Simulation summary

Formula	Theory	Remark	Activation enthalpy at 298 K (one step, from separated reactants) [kJ/mol]
the gas-phase reaction Y(OEt)3 + NH3 → Y(NH2)(OEt)2 + EtOH	CCSD(T)//PBE0-D3(BJ)	not checked against measurements; the saddle lies below the separated products; the reactants first form a complex; the barrier from the reactants' complex may be much higher	-30.1